Q: What does PBE0-D3(BJ) give for the gas-phase reaction Hf(NiPr2)(OMe)3 → HfH(OMe)3 + iPrN=CMe2?
A: The absolute value of the TS imaginary frequency is 254 1/cm, the transition-state C-H bond length (bond being broken) is 1.994 angstrom, the transition-state Hf-N bond length (bond being broken) is 2.317 angstrom and the d_TS(Hf-H), forming bond is 1.975 angstrom.

Task: estimate the r2SCAN meta-GGA result for the N–O complex (N_Si–O_i) in diamond cubic silicon [No. 227] (charge 0, C1 symmetry, local vibrational mode: the highest of 4, an asymmetric Si-O-Si stretch).
Answer: ν_harm(¹⁸O) − ν_harm(¹⁶O) for isotopic substitution of the defect O -48.8 1/cm

Q: What does HSE06 hybrid DFT give for the C–Ga complex (C_O–Ga_Si) in low quartz (silicon dioxide) (charge -1, spin 1, about C1 symmetry, nucleus: Ga with 3 O at 1.81 to 1.82 Å and 1 C at 1.89 Å, part of the defect, 1.89 Å from the atom with the most spin) (remark: the isotropic part lacks core polarization)?
A: The ⁶⁹Ga isotropic hyperfine coupling is -91.2 MHz and the b(⁶⁹Ga) (axial hf term, A∥ = a + 2b) is -4.75 MHz.

Task: estimate the r2SCAN meta-GGA result for an In atom (bonded to 6 O; to 5 O without the defect; 2.91 Å from the defect) at an O vacancy (charge +2; the missing O was bonded to 2 In and 1 Zn; nearest metals In at 2.1 Å, Zn at 2.2 Å, In at 2.3 Å, Zn at 2.9 Å and In at 2.9 Å) in amorphous InZnO_x (In/Zn = 1/1) (remark: such values missed their lab check, which had only other elements; a learned potential made the glass).
Answer: indium-115 quadrupolar coupling C_Q -202 MHz and asymmetry parameter of the nuclear quadrupole interaction 0.30

Task: estimate the PBE0-D3(BJ)/SMD//B3LYP-D4 with 12 explicit outer waters result for Hf(OH)4(H2O)2 + C2H6O2 = Hf(C2H5O2)(OH)3(H2O) + 2 H2O (aqueous) (ligand, in any protonation state: ethylene glycol) (remark: not checked against measurements, and ωB97M-V/SMD's mean absolute error on binding constants is 1.8 log units).
Answer: log K value for the reaction at 25 °C 2.8

Q: What does r2SCAN-D4/SMD//B3LYP-D4 give for HCl-induced Zr–N bond rupture in the oxidized zirconium nitride surface model Zr(OH)3-NH2 under aqueous conditions (reactants plus 3 explicit H2O, preformed etchant complex conc. 1 M, incoming group attaches to the metal first) (remark: this method missed its lab check; the change with temperature is unreliable; the metal has fewer neighbors than in many solids, so may react far more easily than its film; the metal may hold too few waters; ωB97M-V's barriers on metals are below measured ones)?
A: The log10 k (Eyring, per bond, k in s⁻¹, 80 °C, 1 M preassociated etchant) is 4.8.

Q: What does HSE06 hybrid DFT give for hexagonal Y3NiAl3Ge2 [No. 189] (geometry optimized at the r²SCAN level)?
A: The ρ₀λ product along a (constant mean free path approximation) is 19.5 ×10⁻¹⁶ Ω m², the ρ₀λ product along c (constant mean free path approximation) is 31.3 ×10⁻¹⁶ Ω m² and the ρλ product (constant mean free path, from the direction-averaged conductivity) is 22.3 ×10⁻¹⁶ Ω m².

Q: What does r2SCAN ΔSCF on r2SCAN+rVV10 geometries give for a C atom (bonded to F, and to 3 Cu of the surface) of intact adsorbed CF on bare Cu(111) (coverage 1.14 per nm²) (remark: its lab check passed, but had no case like this)?
A: The BE(C 1s) relative to the Fermi edge with single-line experimental calibration is 284.58 eV.

Q: What does DD-PBE0 on r2SCAN+rVV10 geometries give for orthorhombic Ca3Hf2O7 [No. 36]?
A: The theoretical VBM–CBM gap is 6.8 eV.

Task: estimate the ωB97M-V//ωB97X-D3(BJ) result for gaseous CrI (name: chromium monoiodide).
Answer: E(cation, optimized) − E(cation, neutral geometry) -0.02 eV

Task: estimate the DFT (PBEsol) result for Ce-alloyed polar Pca2₁ Hf0.5Zr0.5O2 with Ce on 9.38% of cation sites (stress-free boundary conditions, one quasirandom Zr15Hf14Ce3O64 simulation cell, whole-cell polarization switching that swaps polar and spacer layers) (remark: not checked against measurements; another path to the same state is lower).
Answer: switching barrier E_b 84.7 meV per formula unit

Task: estimate the HSE06 on r2SCAN+rVV10 geometries result for a free-standing (100) film of 6 cation layers cut from polar orthorhombic (Pca21) ZrO2 (polar axis c, with 1 × (O added as a peroxide) on each face per 26 Å² cell) (remark: not checked against measurements; it may have no barrier to the lower form; only metastable; the k-mesh can miss a band edge).
Answer: mean IE of the two faces 8.18 eV, EA (average of both surfaces) 2.88 eV and theoretical VBM–CBM gap (counting any surface states) 5.3 eV

Task: estimate the a mean-field microkinetic model on optB88-vdW//rev-vdW-DF2 (worse than guessing on published processes) result for thermal ALD of RhAl on Al/Rh-terminated RhAl(110) from Rh(C2H4)2Cp, then AlI3, then H2 (doses: 10 Pa for 2 s then 100 Pa for 10 s then 100 Pa for 10 s, with 5 s purges) (remark: this model missed its lab check; the model has no sink for the precursor's carbon, so any that stays limits growth; no sign that the precursor is stable).
Answer: highest temperature of the ALD window, scanned from 50 to 400 °C 400 °C

Q: What does HSE06 hybrid DFT give for the C–N complex (C_i–N_i) in 4H-silicon carbide [No. 186] (4H polytype, charge 0, spin 1/2, about C1 symmetry, nucleus: C with 4 Si at 1.82 to 1.91 Å, 2.83 Å from the atom with the most spin) (remark: this charge is never the stable one)?
A: The ¹³C hyperfine A-tensor eigenvalue closest to zero is 29.4 MHz, the intermediate-magnitude principal value of the ¹³C hyperfine tensor is 29.9 MHz, the ¹³C hyperfine principal value A_zz (largest in magnitude) is 40.6 MHz and the core contribution to A_iso(¹³C) is -3.15 MHz.

Q: What does r2SCAN on PBEsol geometries give for a random distribution of interstitial carbon in cubic ruthenium aluminide (RuAl) [No. 221] (c = 6.1/100 per lattice site)?
A: The approximate relative contribution of ruthenium to the PDOS at E_F is 98 %, the approximate relative contribution of aluminum to the PDOS at E_F is 1 % and the approximate relative contribution of carbon to the PDOS at E_F is 2 %.

Q: What does HSE06 hybrid DFT give for a vacancy of O next to a vacancy of O in alpha-Al2O3 [R-3c] (charge -1, spin 1/2, about Ci symmetry, nucleus: Al with 5 O at 1.88 to 1.98 Å, 2.86 Å from the atom with the most spin, mean of 2 alike) (remark: the isotropic part lacks core polarization)?
A: The aluminum-27 A-tensor principal value closest to zero is 41.4 MHz, the aluminum-27 A-tensor principal value ranked second by magnitude is 41.8 MHz and the aluminum-27 A-tensor principal value with the largest magnitude is 48.5 MHz.

Q: What does DFT-LDA give for tetragonal (P42/nmc) ZrO2 with Gd on 3.12% of the cation sites and Nb on 3.12% of the cation sites (stress-free, one quasi-random Zr30GdNbO64 cell) (remark: the same calculation in r2SCAN+rVV10 missed its lab check)?
A: The mean static relative permittivity at constant strain is 39.9, the smallest principal component of the clamped static dielectric tensor is 21.4, the intermediate principal static κ at fixed strain is 46.2 and the highest principal component of the static clamped-strain permittivity is 52.0.

Q: What does r2SCAN+rVV10 give for Ti-alloyed polar Pca2₁ HfO2 with Ti on 6.25% of cation sites (coherently strained (111) film, -3% biaxial, disorder represented by one Hf30Ti2O64 quasirandom cell, single ferroelectric domain, 1-axis long, 3-axis parallel to the fluorite-referenced polarization) (remark: not checked against measurements)?
A: The d33,f (clamped film, out-of-plane) is -2.51 pm/V.

Q: What does RPBE//rev-vdW-DF2 give for *CH3CH(CH2)OH → *CH3CH(CH)OH + *H over Rh(111) (remark: not checked against measurements)?
A: The energy change of the surface reaction, each species adsorbed on its own is 0.01 eV.

Task: estimate the LAK ΔSCF on r2SCAN geometries result for an O atom (neighbours Zn at 1.92 Å (which has 3 O), Ga at 2.10 Å (5 O), In at 2.10 Å (5 O), In at 2.58 Å (6 O); 3.3 Å from the defect) at an O vacancy (charge 0; the missing O was bonded to 1 In, 1 Ga and 1 Zn; nearest metals Ga at 1.5 Å, In at 1.7 Å, Zn at 2.3 Å, In at 3.2 Å and Zn at 3.4 Å) in amorphous In-Ga-Zn oxide (In:Ga:Zn = 4:2:3) (remark: not checked against measurements; a learned potential made the glass).
Answer: XPS chemical shift ΔE_b of the O 1s level relative to its mean in the defect-free film -0.08 eV

Q: What does HSE06 on r2SCAN geometries give for an O atom (bonded to 1 In and 2 Ga at 1.88 to 2.14 Å) in amorphous InGaO_x (In/Ga = 1/1) (quenched sample no. 2, free of defects) (remark: such values missed their lab check; a learned potential made the glass)?
A: The nuclear quadrupole coupling constant C_Q of ¹⁷O is 4.89 MHz.

Task: estimate the ωB97M-V//r2SCAN+rVV10 result for the reaction O-H* + MoO2Cl2 → O-MoOCl2(OH)* on amorphous WO3 with 4.1 OH per nm² (a model of tungsten's native oxide) (1.46 nm² cell) (remark: r2SCAN+rVV10 missed its lab check on barriers; one patch of a glass that a learned potential made).
Answer: E_a from the adsorbed state 0.58 eV and transition-state energy referenced to the reactants at infinite separation -0.25 eV

Q: What does ωB97X-D3(BJ) give for gaseous SO2Cl⁺ (singlet, cation of: chlorodioxosulfur)?
A: The harmonic wave number ν̃ of vibration 1 of 6 in order of increasing energy is 338 1/cm, the harmonic wave number ν̃ of vibration 2 of 6 in order of increasing energy is 413 1/cm, the harmonic wave number ν̃ of vibration 3 of 6 in order of increasing energy is 444 1/cm, the harmonic wave number ν̃ of vibration 4 of 6 in order of increasing energy is 652 1/cm, the harmonic wave number ν̃ of vibration 5 of 6 in order of increasing energy is 1276 1/cm and the harmonic wave number ν̃ of vibration 6 of 6 in order of increasing energy is 1592 1/cm.

Q: What does TASK on r2SCAN geometries give for Si3Ge in the P-4m2 structure with 2.08% substitution of Si by N (7.5×10²⁰ cm⁻³) (ordered alloy, periodic array of neutral dopants, site beside 4 Si, at the undoped r2SCAN lattice, site symmetry m, no spin-orbit coupling) (remark: not checked against measurements)?
A: The total magnetic moment per dopant is 1 Bohr magnetons, the spin magnetic moment at the N site is 0.05 Bohr magnetons and the moment carried by the atoms neighbouring nitrogen is 0.28 Bohr magnetons.

Task: estimate the DFT-LDA result for Y,Nb-codoped polar orthorhombic ZrO2 (Pca2₁) with 3.12% Y and 3.12% Nb on the cation sites (stress-free, single Zr30YNbO64 special quasirandom structure, collective polarization reversal through the Pbcm intermediate with oxygen crossing the cation planes) (remark: the same calculation in r2SCAN+rVV10 missed its lab check; real films switch at far lower fields).
Answer: intrinsic coercive field for forward switching, from the steepest slope of the energy path 14.5 MV/cm and intrinsic coercive field for backward switching, from the steepest slope of the energy path 14.7 MV/cm

Q: What does HSE06 on r2SCAN geometries give for an O atom (bonded to 1 In, 1 Ga and 1 Zn at 1.95 to 2.03 Å) in InGaZnO4 with an amorphous structure (quenched sample no. 2, free of defects) (remark: such values missed their lab check; a learned potential made the glass; the sign means little, as η is near 1)?
A: The nuclear quadrupole coupling constant C_Q of ¹⁷O is -5.07 MHz.

Task: estimate the HSE06 + transition-state theory with a kT/h prefactor result for a Ge dangling bond (backed by three Ge) near the interface of nitrided GeO2 on Ge(001) (0.9 Å into the Ge from interface 2, total charge 0, reaction: Ge• + H2 → Ge-H + H) (remark: one path at one site in one model; the released atom ends up bonded, not free; not checked against measurements).
Answer: decadic logarithm of the forward rate constant in 1/s, corrected for zero-point energy, at 125 °C -5.9, decadic logarithm of the forward rate constant in 1/s, corrected for zero-point energy, at 400 °C 2.0, log10 k_r (s⁻¹, ZPE-corrected, T = 125 °C) 5.3 and log10 k_r (s⁻¹, ZPE-corrected, T = 400 °C) 8.6

Task: estimate the transition-state theory on rev-vdW-DF2//r2SCAN+rVV10 (no better than guessing on published processes) result for the initial uptake of dichlorobis(cyclopentadienyl)hafnium with no inhibitor on bare TiN(100) vs. amorphous SiO2 (4.1 OH nm⁻²) (p_precursor = 10 Pa) (remark: this method missed its lab check on sticking probabilities; first steps on ideal surfaces, not a film's selectivity; one patch of a glass that a learned potential made; the limits are for a further step that takes 1 s or no time; the reference surface relaxed to a lower form; the slab has a lower form; this approach missed its lab check on selectivity; uptake on SiO2 may be too low; uptake on TiN(100) may be too low).
Answer: lower-bound estimate of the decadic logarithm of the uptake-rate ratio of TiN(100) to SiO2 at 150 °C -2.4, lower-bound estimate of the decadic logarithm of the uptake-rate ratio of TiN(100) to SiO2 at 250 °C -1.5, lower-bound estimate of the decadic logarithm of the uptake-rate ratio of TiN(100) to SiO2 at 350 °C -0.9, upper limit of the common logarithm of the ratio of the uptake rate on the (100) surface of TiN to that on SiO2 at 150 °C 3.3, upper limit of the common logarithm of the ratio of the uptake rate on the (100) surface of TiN to that on SiO2 at 250 °C 3.1 and upper limit of the common logarithm of the ratio of the uptake rate on the (100) surface of TiN to that on SiO2 at 350 °C 3.0

Task: estimate the ωB97M-V//ωB97X-D3(BJ) result for gaseous CoI3 (name: cobalt triiodide) (remark: not checked against measurements; unsure, as CCSD(T) disagrees).
Answer: adiabatic electron affinity EA_ad 4.67 eV

Q: What does optB86b-vdW give for a 3-layer stack of InSe in AbbA BccB CbbC stacking (sites labeled bottom to top, uppercase for anions and lowercase for cations) (remark: not checked against measurements)?
A: The ⟨φ⟩_2 − ⟨φ⟩_1 (layer averages of the electrostatic potential at the atoms, numbered from the lowest layer) is 6.3 mV and the ⟨φ⟩_3 − ⟨φ⟩_2 (layer averages of the electrostatic potential at the atoms, numbered from the lowest layer) is -16.5 mV.

Task: estimate the RPBE//rev-vdW-DF2 result for SiClF3* → SiF3* + Cl* on the Si-terminated CoSi2(111) surface.
Answer: E_a,app (from the gas-phase reactant) 1.42 eV

Q: What does HSE06 hybrid DFT give for the B–O complex (B_Al–O_N) in wurtzite aluminum nitride (most stable geometry for each charge state) (remark: not checked against measurements)?
A: The change in defect formation energy at -1.5% volumetric strain under hydrostatic deformation, charge state 0 is -115 meV, the change in defect formation energy at +1.5% volumetric strain under hydrostatic deformation, charge state 0 is 108 meV, the strain-induced shift in formation energy under -2% in-plane biaxial strain on (001), charge state q = 0 is -221 meV, the strain-induced shift in formation energy under +2% in-plane biaxial strain on (001), charge state q = 0 is 151 meV, the strain-induced shift in formation energy for the lowest-energy defect orientation, uniaxial stress along [100], -1% strain, q = 0 is -116 meV and the strain-induced shift in formation energy for the lowest-energy defect orientation, uniaxial stress along [100], +1% strain, q = 0 is -11 meV.